Calculated properties

DFT (r2SCAN) gives Si on Hf's site next to Y on Hf's site in HfSiO4 [I41/amd] (charge -1) a net Bader charge of one silicon atom located 4.4 Å from the centre of the defect of 3.19 e. r2SCAN on r2SCAN+rVV10 geometries gives a surface Si atom (bonded to 3 C, and to Cl of the adsorbate; level with the adsorbate-free surface's top heavy atom) beside reacted HCl (split into Cl (on Si) and H (on C)) on clean 4H-SiC(11-20) surface (coverage 0.93 per nm²) (remark: other products may be lower) an atoms-in-molecules (AIM) charge on Si in the ground state of 2.80 e and a Bader charge on core-ionised Si, counting the hole's positive charge of 1.98 e. r2SCAN on r2SCAN+rVV10 geometries predicts that a surface Si atom (bonded to 3 Ge, and to F of the adsorbate; 0.4 Å below the adsorbate-free surface's top heavy atom) beside reacted F2 (split into 2 × F (on Si)) on adsorbate-free (100) surface of Si0.5Ge0.5 with p(2×2)-ordered tilted dimers (coverage 0.82 per nm²) (remark: one random arrangement of the alloy; other products may be lower) has an atoms-in-molecules (AIM) charge on Si in the ground state of 1.06 e and a Bader charge on core-ionised Si, counting the hole's positive charge of 0.44 e.